formula & system & functional & remark & dipolar hyperfine constant T for ⁴⁷Ti (A∥ = a_iso + 2T) [MHz] \\
\hline
rutile TiO2 & aluminum-hydrogen pair (Al_Ti–H_i), charge -1, spin 1/2, about C1 symmetry, nucleus: Ti with 6 O at 1.97 to 2.04 Å, with the most spin & PBEsol on HSE06 geometries & hardly checked against measurements for such a metal; the orbital term is left out, and may be large & 6.50 \\